Calculated properties

orthorhombic CuMnO3 [Cmc21]
functional: DFT-r2SCAN
net magnetic moment μ: 0.00 Bohr magnetons per atom

hexagonal CsRuO3 [P63/mmc]
functional: r2SCAN+rVV10
net magnetic moment μ: 0.00 Bohr magnetons per atom

Cs4Mn5Fe3As8 [C222]
functional: DFT-r2SCAN
net magnetic moment μ: 0.00 Bohr magnetons per atom

trigonal KFe3CrO7 [P3]
functional: DFT-r2SCAN
net magnetic moment μ: 0.00 Bohr magnetons per atom

tetragonal ZnGa2SiSb4 [I-42m]
functional: HSE06+D3
net magnetic moment μ: 0.00 Bohr magnetons per atom

Co2NiGa2 [I4/mmm]
functional: DFT-r2SCAN
net magnetic moment μ: 0.64 Bohr magnetons per atom

SrHgBi [P-6m2]
functional: DFT-r2SCAN
net magnetic moment μ: 0.00 Bohr magnetons per atom

tetragonal MgHf2Rh5B2 [P4/mbm]
functional: DFT-PBE
net magnetic moment μ: 0.00 Bohr magnetons per atom

rhombohedral CdSnF6 [R-3]
functional: DFT-HSE06
net magnetic moment μ: 0.00 Bohr magnetons per atom

cubic TiRuBe2 [Fm-3m]
functional: DFT-r2SCAN
net magnetic moment μ: 0.00 Bohr magnetons per atom

SrCaSi [F-43m]
functional: r2SCAN+rVV10
net magnetic moment μ: 0.00 Bohr magnetons per atom

cubic LiYbSn [F-43m]
functional: DFT-PBE
net magnetic moment μ: 0.00 Bohr magnetons per atom

tetragonal CrSCl [I41md]
functional: r2SCAN+rVV10
net magnetic moment μ: 1.00 Bohr magnetons per atom

trigonal LaAu3O6 [P-3m1]
functional: DFT-r2SCAN
net magnetic moment μ: 0.00 Bohr magnetons per atom

tetragonal LaRh2Te2 [P4/nmm]
functional: DFT-r2SCAN
net magnetic moment μ: 0.00 Bohr magnetons per atom

RbBiS2 [R-3m]
functional: HSE06+D3
net magnetic moment μ: 0.00 Bohr magnetons per atom

tetragonal Li4CoFe3O8 [P-4m2]
functional: r2SCAN+U
net magnetic moment μ: 0.00 Bohr magnetons per atom

monoclinic Ti4NbGaTe2 [C2/m]
functional: DFT-r2SCAN
net magnetic moment μ: 0.00 Bohr magnetons per atom

orthorhombic TlNbWO6 [Ima2]
functional: DFT-r2SCAN
net magnetic moment μ: 0.00 Bohr magnetons per atom

cubic Li2BeCl4 [Fd-3m]
functional: DFT-r2SCAN
net magnetic moment μ: 0.00 Bohr magnetons per atom

monoclinic Rb2WO4 [C2/m]
functional: DFT-HSE06
net magnetic moment μ: 0.00 Bohr magnetons per atom

BaBe2Si2O7 [Fmm2]
functional: DFT-r2SCAN
net magnetic moment μ: 0.00 Bohr magnetons per atom

cubic Li4CrF7 [F-43m]
functional: r2SCAN+U
remark: the magnetic order is undecided
net magnetic moment μ: 0.25 Bohr magnetons per atom

hexagonal LaNi3Zn2 [P6/mmm]
functional: DFT-r2SCAN
net magnetic moment μ: 0.00 Bohr magnetons per atom

monoclinic AgTcCl6 [C2/c]
functional: r2SCAN+rVV10
net magnetic moment μ: 0.25 Bohr magnetons per atom

rhombohedral TlLuF4 [R-3m]
functional: DFT-PBE
net magnetic moment μ: 0.00 Bohr magnetons per atom

orthorhombic Ba4P2O [Cmce]
functional: DFT-r2SCAN
net magnetic moment μ: 0.00 Bohr magnetons per atom

KHgCd [Ima2]
functional: DFT-r2SCAN
net magnetic moment μ: 0.00 Bohr magnetons per atom

Bi2ZnTiO6 [Amm2]
functional: HSE06+D3
net magnetic moment μ: 0.00 Bohr magnetons per atom

tetragonal Ba2Nb3O9 [P4/mmm]
functional: DFT-r2SCAN
remark: the magnetic order is undecided
net magnetic moment μ: 0.03 Bohr magnetons per atom

tetragonal CsRu2O5F [I41md]
functional: DFT-r2SCAN
net magnetic moment μ: 0.00 Bohr magnetons per atom

monoclinic TiNbZn [Cm]
functional: DFT-r2SCAN
net magnetic moment μ: 0.00 Bohr magnetons per atom